DFT results

At the r²SCAN level, In$_2$GaAs$_2$Sb (Cm) shows a lattice parameter a of 14.33 angstrom, a length of lattice vector b of 4.308 angstrom, a cell length c of 6.119 angstrom, a calculated density of 5.539 g/cm^3, a ⟨d$_{NN}$⟩ of 2.566 angstrom and a conventional unit cell angle β of 115.0 deg. At the PET-OMat-S (machine-learned potential) level, Pt4NiPd3Si4 (I-42m) shows a minimum optical phonon frequency ω$_{min}$ at the Γ point (imaginary modes negative) of 51.73 cm⁻¹. According to PBEsol, CaAuZn$_2$Sn (I4mm) has a bulk elastic modulus of 67 GPa. According to PET-OMat-S (machine-learned potential), Sn$_2$SiGe$_2$ (Cm) (remark: without LO-TO splitting) has a top zone-centre optical mode of 350 cm⁻¹. According to PET-OMat-S (machine-learned potential), CaRu2P2 (Fmmm) has an average volume per atom of 16.3 A^3/atom. According to vdW-DF-C09, CaLaPtCu (P3m1) has a ΔH$_f$ of -0.50 eV/atom. At the PBEsol level, NbSi2 (P21/m) shows a density of states within about 0.4 eV of the Fermi energy of 0.402 states/eV per atom. At the RPA@r2SCAN level, CsK$_2$Br$_3$ (Immm) shows a ΔH$_f$ of -2.09 eV/atom. At the rev-vdW-DF2 level, LaPtI (P$\bar{3}$m1) (+0.75% biaxial strain in the (0001) plane) (remark: without LO-TO splitting) shows a top zone-centre optical mode of 165 cm⁻¹. At the HSE06 level, BeCu$_2$SnS$_4$ (I$\bar{4}$) shows a calculated density of 4.279 g/cm^3, a ⟨d$_{NN}$⟩ of 2.210 angstrom, a lattice parameter a of 5.341 angstrom, a cell length c of 10.43 angstrom and a mean nearest-neighbour (NN) distance of sulfur for a coordination number of 4 of 2.299 angstrom. At the PBEsol level, Pt$_6$GaGe (I$\bar{4}$2m) shows a lattice parameter a of 5.484 angstrom, a cell length c of 7.916 angstrom, a calculated density of 18.31 g/cm^3 and a ⟨d$_{NN}$⟩ of 2.568 angstrom. According to r²SCAN, AuSnSb (P3m1) (at 6 GPa) has a density of states within about 0.2 eV of the Fermi energy of 0.394 states/eV per atom and a Fermi-surface average of v$_F$ of 12.04 10⁵ m/s. According to HSE06+D3(BJ), HfZrSnS$_6$ (R3) (at 1 GPa) has an average volume per atom of 21.1 A^3/atom. According to SCAN+rVV10, Zr$_2$TiGa (P4/mmm) has a ΔH$_f$ of -0.37 eV/atom. At the PBEsol level, Sc3C (R-3c) (remark: doubtful) shows a resistivity ρ at 300 K of 153.4 micro-ohm cm. At the PBEsol level, ZrMo$_2$B$_2$ (I4/mmm) shows a c-axis resistivity scaling figure of merit (ρ$_{0λ}$) of 12.11 10⁻¹⁶ Ω m². At the HSE06 level, HfVSn (I4/mmm) shows an average volume per atom of 19.0 A^3/atom. At the optPBE-vdW level, Nb3Ru6In2Ga (Immm) shows a density of states within about 0.4 eV of the Fermi energy of 0.268 states/eV per atom and a formation energy referenced to the Fm$\bar{3}$m phases of NbRu$_2$Ga and NbRu$_2$In of 6.577 meV/atom. According to SCAN+rVV10, CaAg$_2$Te$_2$ (P$\bar{3}$m1) has a ΔH$_f$ of -0.75 eV/atom. At the HSE06 level, B8 magnesium telluride (+1.5% shear strain between [1-100] and [11-20]) shows a calculated energy band gap of 1.47 eV. In experiments on unstrained MgTe (phase not stated), the band gap is 3.5 eV (approximate). According to MACE-MPA-0 (machine-learned potential), ZnTlAs$_3$O$_6$ (R3) has a minimum optical phonon frequency ω$_{min}$ at the Γ point (imaginary modes negative) of 32.02 cm⁻¹. According to PBEsol, NbV$_2$Mo$_3$ (C2/m) has a density of states within about 0.2 eV of the Fermi energy of 0.745 states/eV per atom, a Voigt–Reuss–Hill shear modulus of 79.37 GPa, a polycrystalline Young's modulus (Hill) of 214.2 GPa, a polycrystalline Poisson's ratio ν (Hill average) of 0.349, an aggregate compressional wave velocity V$_P$ of 6.171 km s⁻¹ and a v$_t$ (polycrystal) of 2.970 km s⁻¹. At the PET-OMat-S (machine-learned potential) level, LaYInZn (F$\bar{4}$3m) shows a ΔH$_f$ of -0.42 eV/atom. According to evGW@r2SCAN, Cd3SbBr2Cl (Pm) has a calculated energy band gap of 1.62 eV.